{"compound": "Sn₂TiS₂Se₄", "space_group": "Cm", "system": "I atom occupying a Se lattice site (I(Se)) (site 1 of 4), 1-in-12 replacement", "method": "HSE06+D3(BJ)", "remark": "doubtful: it includes the strain energy of another functional's geometry", "substitution energy [eV]": -0.25}
{"compound": "CuAuNi₂", "space_group": "I4̄m2", "system": "neutral Ni monovacancy (V(Ni)) (site 1 of 2), 32-atom supercell, referenced to the pure elements", "method": "r2SCAN+rVV10", "remark": "doubtful: it includes the strain energy of another functional's geometry", "formation energy [eV]": 0.73}